compound	space group	case	functional	remark	result
SiCl3CH3 on the Si-terminated (111) surface of CoSi2	-	-	r2SCAN+rVV10//rev-vdW-DF2	the same calculation in rev-vdW-DF2 missed its lab check on binding energies	Gibbs free energy change on adsorption (harmonic) at 200 °C and 10 Pa 0.78 eV; Gibbs free energy change on adsorption (harmonic) at 300 °C and 10 Pa 1.02 eV; Gibbs free energy change on adsorption (harmonic) at 400 °C and 10 Pa 1.25 eV
amorphous In-Ga-Zn oxide (In:Ga:Zn = 4:2:3)	-	O atom (bonded to 3 In; 3.95 Å from the defect) at an O vacancy holding two H (charge +2; as one H on metal and a hydroxyl; the missing O was bonded to 4 In; nearest metals In at 2.1 Å, In at 2.3 Å, In at 2.6 Å, In at 2.6 Å and In at 3.3 Å)	DFT-r2SCAN	such values missed their lab check; a learned potential made the glass	¹⁷O C_Q 2.69 MHz; ηQ 0.19
zirconium nitride (ZrN)	#225	Ag atom occupying a N lattice site, rich limits set by the pure elements or spontaneous vacancies, ignoring other compounds	optB86b-vdW on r2SCAN geometries	not checked against measurements	heat of solution of bulk silver at the Zr-rich limit 4.57 eV; heat of solution of bulk silver at the N-rich limit 7.39 eV
O3 adsorbed on hydroxylated wurtzite ZnO(10-10), with 3.0 terminal OH, 3.0 bridging OH and 3.0 H2O per nm²	-	coverage 0.75 per nm², intact	r2SCAN+rVV10	not checked against measurements; the gap nearly closes, so it's sensitive to the cell and method	E_slab+ads − E_slab − E_ads,free -0.46 eV
one zinc atom incorporated on the iridium sublattice of IrAl at 2.3 Å below the Al/Ir-terminated (110) face	-	-	RPBE on rescaled rev-vdW-DF2 geometries	the same calculation in rev-vdW-DF2 missed its lab check on pure metals	energy to replace one iridium atom with zinc using the elemental solids as reservoirs 1.41 eV; energy of segregation from the corresponding site 4.4 Å deep to this site (negative if favorable) -0.55 eV
cleavage of the Ga–Sb bond by HBr in water for the GaCl2(H2O)-SbH2 cluster model of GaSb	-	3 further explicit waters, etchant at 1 mol/L, its parts already together, a path on which the metal first binds the new group	LC-ωPBE-D3(BJ)/SMD//B3LYP-D4	this method missed its lab check; the change with temperature is unreliable; the metal has fewer neighbors than in many solids, so may react far more easily than its film; the metal may hold too few waters; ωB97M-V's barriers on metals are below measured ones	log10 of the pseudo-first-order Eyring rate constant per bond in s⁻¹ at 80 °C and 1 mol/L preassociated etchant 3.9
a-InGaZnO4 model prepared by cooling at 270 K/ps	-	O atom (bonded to 1 In and 2 Ga; 3.97 Å from the defect) at interstitial H (charge -1; as H on metal; nearest metals In at 1.8 Å, Zn at 2.1 Å, In at 2.8 Å, Ga at 3.1 Å and Zn at 3.3 Å)	DFT-r2SCAN	such values missed their lab check; a learned potential made the glass; usually not the lowest form at this charge; includes a lasting rearrangement of the glass	¹⁷O C_Q 5.10 MHz; ηQ 0.66
amorphous SiO2 film on a β-Ga2O3(-201) substrate	-	O atom (bonded to 2 Si at 1.61 to 1.63 Å with an angle of 170°; 1.4 Å into the amorphous SiO2 from the interface) in a stack	DFT-HSE06	one small model of the interface	IAO-derived net atomic charge q(O) in the ground state -0.90 e